DFT results

Q: What does CCSD(T)//ωB97X-D3(BJ) give for the gas-phase dissociative ionization e⁻ + BMe2(iPr) → BMe2 + iPr⁺ + 2 e⁻ (remark: not checked against measurements)?
A: The 0 K thermochemical limit for the reaction is 11.53 eV.

Task: estimate the ωB97X-D3(BJ) result for gaseous Cu(acac)⁺ (doublet, cation of: (acetylacetonato)copper).
Answer: Hirshfeld charge q(Cu) 0.86 e, net charge on the acac moiety from Hirshfeld population analysis 0.14 e, Cu Hirshfeld spin population 0.54 and Hirshfeld spin population on the acetylacetonato ligand 0.46

Task: estimate the CCSD(T)//ωB97X-D3(BJ) result for the gas-phase dissociative electron attachment e⁻ + SiF2(SMe) → SiF(SMe)⁻ + F (remark: not checked against measurements).
Answer: 0 K thermochemical limit for the reaction 4.08 eV

Task: estimate the B3LYP-D4/C-PCM with no outer waters result for the aqueous species Co(C4H4NO2)(H2O)5⁺ (octahedral, quartet, ligand bound by 1 amide N; ligand, in any protonation state: succinimidate).
Answer: maximum harmonic frequency ω_max 3829 cm^-1